DFT results

Calculations on Hf2Ti3N5 in Immm (+1.5% biaxial strain in the (010) plane) with PET-OMAD-S (machine-learned potential) yield a volume of 10.5 Å³ per atom. With PBEsol+D3(BJ), we obtain for cubic CsSnBr3 in Pm-3m a volume of 37.2 Å³ per atom. Calculations on Co3Ag2Cu in P3m1 ((0001) in-plane biaxial strain of -0.8%) with EAM (force field) yield a volume of 13.4 Å³ per atom. Calculations on ordered W0.75Mo0.25Te2 in Pm (at 8 GPa) with PBE+D3(BJ) yield a volume of 22.1 Å³ per atom.